First-principles data

InGaS3 in Cc | PET-OMat-S+D3(BJ) (machine-learned potential) (remark: doubtful: the cell and its end members may not have kept one structure) | E_mix (ref. Ga2S3 and In2S3, both Cc): 16 meV atom⁻¹
triclinic GaIn3S6 in P1 | PET-OMat-S+D3(BJ) (machine-learned potential) (remark: doubtful: the cell and its end members may not have kept one structure) | E_mix (ref. Ga2S3 and In2S3, both Cc): 18.01 meV atom⁻¹